Simulation summary

Crystal, Symmetry, Case, Theory, Remark, Result, lab value
cubic Y₃GeN, Pm3̄m, -, N12, -, ΔE_f -0.96 eV atom⁻¹, -
monoclinic MgGa₂Te₄, C2, -, r2SCAN, -, median of the energy distribution of optical transitions 4.557 eV; relative energy vs. I4̄2m ordering -20.45 meV atom⁻¹, -
SiSe2, P21/c, -, evGW0@PBEsol, -, calculated band gap 3.99 eV, SiSe2 (phase not stated): band gap 2.4 eV
hexagonal titanium(IV) oxide, P6₂22, -, HSE06, doubtful, hole effective mass (harmonic mean over directions) 1.649 m0, "TiO2 (anatase, I41/amd): hole mass 0.8 m_e"
tetragonal BaLaS₂Cl, P4/nmm, -, HSE06, -, calculated band gap 0.83 eV, -
orthorhombic MnFe₂Pd₂Ni₇, Pmm2, -3% (001) biaxial strain, PBEsol, doubtful, strain energy per atom 19.09 meV atom⁻¹, -
cubic Cd₃SbBr₃, Pm3̄m, -2.4% (111) biaxial strain, PBEsol, -, electronic DOS in a window of about ±0.2 eV centered on the Fermi energy 0.171 states/eV per atom; strain energy per atom 6.319 meV atom⁻¹; direction-averaged in-plane stress σ_ip (positive for tension) -1.464 GPa, -
tetragonal TiCoPtZn, I4̄m2, -, HSE06, -, calculated band gap 0.00 eV, -
MgTiPt4Ga2, Amm2, on the lattice of MgScPt4Ga2, optPBE-vdW, -, electronic DOS in a window of about ±0.2 eV centered on the Fermi energy 0.386 states/eV per atom, -
tetragonal Pb₂FeMoO₆, I4/m, -, PBEsol, -, electronic DOS in a window of about ±0.2 eV centered on the Fermi energy 0.212 states/eV per atom; spin polarization near the Fermi level -99.80 %; largest local magnetic moment (spin contribution) 3.712 μ_B, -
orthorhombic chromium disilicide, Fddd, +2.25% shear deformation between [010] and [100], HSE06, doubtful, calculated band gap 0.70 eV, unstrained CrSi2 (P6222): band gap 0.3 eV (approximate)
ZrTiFe2Ir2Al2, P-4m2, -, revTPSS, -, calculated band gap 0.34 eV, -